compound; symmetry; system; theory; remark; result
Fe₆InSb; P4/mmm; (001)-plane biaxial strain: +2.4%; LDA; -; net magnetization 1.58 Bohr magnetons per atom
GeSi7; R-3m; +0.8% biaxial strain in the (0001) plane; PBEsol; -; V/N 22.0 A^3/atom
LaIrAg; Imma; -; LDA; -; electronic density of states near the Fermi level (within about 0.2 eV) 0.486 states/eV per atom
Ge₃Cl₂Br₄; P3̄m1; -; rev-vdW-DF2; -; "threshold energy for strong absorption (10 per micrometer) 3.144 eV; R(589 nm) 22.92 %; refractive index at 589 nm 2.837; extinction coefficient k at 589 nm 0.001; refractive index at 193 nm 0.863; extinction coefficient k at 193 nm 2.159"
PbSiO₄; F4̄3m; at the lattice parameters of SnSiO₄; PBEsol; without LO-TO splitting; highest-frequency Γ mode without LO–TO splitting 1157 cm^-1
Co3NiCu2; P4mm; -; PBEsol; -; net magnetization 0.89 Bohr magnetons per atom
TiS2O6; P-3m1; -; SevenNet-l3i5+D3(BJ) (machine-learned potential); -; lowest optical phonon frequency at Γ (imaginary shown as negative) -74.12 cm^-1
WTiS₄; P6̄m2; -; rev-vdW-DF2; without LO-TO splitting; highest-frequency Γ mode without LO–TO splitting 409 cm^-1
Sc₃In₅; Cmmm; -; HSE06; without LO-TO splitting; highest-frequency Γ mode without LO–TO splitting 232 cm^-1
Y₄HfAu₅; P4/mmm; -; LAK; doubtful; electronic density of states near the Fermi level (within about 0.2 eV) 0.713 states/eV per atom
AuSb₃O₆; P2/m; P = 5 GPa; r²SCAN; -; electron effective mass 0.92 m_0
La₆TaO₁₂; R3̄; -; r²SCAN; -; V/N 16.1 A^3/atom
MgCdZn₄Se₆; Cm; at the lattice parameters of MgCdZn₄S₆; HSE06; -; "mean nearest-neighbour (NN) spacing 2.377 Å; mean distance between the selenium site and the 4 closest atoms 2.402 Å"
Co3NiAl2; Cm; -0.8% biaxial strain in the (100) plane; PBEsol+DMFT; -; "largest local d moment surviving at long times in the paramagnet 0.563 Bohr magnetons; instantaneous d-shell moment (maximum over sites) 1.515 Bohr magnetons; effective mass enhancement 1.808"
Mg7Se5Te2; R3m; +1% uniaxial strain along [11-20]; r²SCAN; -; electron effective mass 0.22 m_0
ordered NbS₀.₅Se₀.₅Te; P3m1; ordered, space group P3m1, 0% unlike pairs; optB88-vdW; -; electronic density of states near the Fermi level (within about 0.4 eV) 0.764 states/eV per atom
Hf₂SnSe₆; P3̄1m; -; rev-vdW-DF2; -; ΔHf -0.96 eV per atom
Ga₂Si₂O₇; C2/m; ε_[001] = -3.6%, uniaxial; PBEsol; -; calculated E_gap 3.63 eV
Ti₂Fe₂RhPdAl₂; P4̄m2; -; AM05; -; largest local spin magnetic moment μ_spin 0.024 Bohr magnetons
TaTi2Mo3; I4/mmm; -; HSE06; -; ΔHf -0.02 eV per atom
RbLiCuAs; P2₁/m; (001)-plane biaxial strain: +2%; DSH; -; calculated E_gap 1.70 eV
BaHOI; P6₃mc; -; PBEsol; -; "harmonic mean of the directional hole effective masses 1.058 m_0; Hill shear modulus 7.80 GPa; E_Hill 21.44 GPa; elastic stiffness coefficient c11 47.53 GPa; elastic stiffness coefficient c12 24.09 GPa"
TiNi4Au; F-43m; at 5 GPa; PBEsol; -; V/N 11.8 A^3/atom
CrPd₅Te; P4/mmm; P = 4 GPa; HSE06; -; net magnetization 0.00 Bohr magnetons per atom